Computed values

Formula	Space group	Theory	Result
MgVAsO6	P-31c	DFT-r2SCAN	O 2p orbital occupancy per atom 4.9; centroid of the occupied O 2p PDOS (E_VBM = 0) -2.56 eV
CsCdInI4	P2_1/m	r2SCAN+rVV10	In 5p orbital occupancy per atom 1.0; I 5p orbital occupancy per atom 5.5; centroid of the occupied I 5p PDOS (E_VBM = 0) -1.76 eV